Computed values

revTPSS predicts that neutral Vac_Y (site 2 of 2) in YScAlN3 [P1, triclinic] (24-atom supercell) has a theoretical largest energy gap near the Fermi level of 0.514 eV and a theoretical E_gap (HOMO-LUMO) of 0.000 eV.

r²SCAN predicts that Bi_Mo in Chevrel-phase BaMo6S8 (16.7% Bi doping) has a density of electronic states g(E) within roughly 0.4 eV on either side of the Fermi level of 0.351 states/eV per atom.

MACE-MPA-0 (machine-learned potential) gives a 2D form of NbWTe2S2 an enthalpy of mixing from the two-dimensional end members NbWS4 and NbWTe4 of the same structure type of 8.816 meV per atom.

PBE+D3(BJ) predicts that neutral Se_S in ordered WS0.5Se1.5 [P-6m2, hexagonal] (36-atom supercell) has an average nearest-neighbor outward relaxation at the defect site of 0.042 Å and a maximum host-atom displacement of 0.046 Å.

PBEsol predicts that the (001) surface of RuCoGeSi [P21, monoclinic] (4.7 Å thick layer) has a net magnetic moment μ of 0.25 Bohr magnetons per atom.

PET-OMAD-S (machine-learned potential) predicts that the (11-20) surface of ordered Ga0.8Al0.2P [R3m, rhombohedral] (7.7 Å thick layer) has a surface energy of 0.90 J/m².

PBEsol gives NbRuAl2 [I-4m2] a length of lattice vector a of 3.946 Å and a c-axis length of 7.674 Å.

HSE06@PBE predicts that neutral Vac_Te (site 2 of 2) in ordered WS0.5Se0.5Te [P3m1, trigonal] (24-atom supercell) has a theoretical largest energy gap near the Fermi level of 0.725 eV and a theoretical E_gap (HOMO-LUMO) of 0.725 eV.

PBE gives C_N (site 3 of 3) in ordered Hf0.6Ti0.4N [Immm, orthorhombic] (10% C doping) a length of lattice vector a of 3.154 Å, a lattice parameter b of 4.459 Å, a c-axis length of 15.73 Å, an average distance from the dopant site to its 6 nearest neighbors of 2.174 Å and a change in average atomic volume of 0.734 %.

HSE06 gives the (110) surface of monoclinic Cr3Te4 (11.2 Å thick layer) a largest on-site spin moment of 3.544 μ_B.

PBEsol gives the (010) surface of HfSiO4 [Cmmm, orthorhombic] (6.5 Å thick layer) a surface energy of 1.10 J/m².

PBE gives neutral Vac_Al in Mg3Pt2Al [Fd-3m, cubic] (24-atom supercell) a density of electronic states g(E) within roughly 0.4 eV on either side of the Fermi level of 0.386 states/eV per atom.